Computed values

Compound	Symmetry	Method	Remark	E_form [eV/atom]
TiTaWGa	F-43m	PET-MAD-S 1.6 (machine-learned potential)	-	-0.12
RbGaBrCl₂	P1	LDA	doubtful: it includes the strain energy of another functional's geometry	-1.55
ScNbP₂	R3m	optPBE-vdW	-	-1.23
LaAlSeS	Pm	PET-OMAD-S (machine-learned potential)	-	-1.40